- orthorhombic Si3GeO8 [Immm, orthorhombic]: RPBE (remark: doubtful: it includes the strain energy of another functional's geometry) GeO2–SiO2 mixing energy (P42/mnm endmembers as reference) 26.88 meV per atom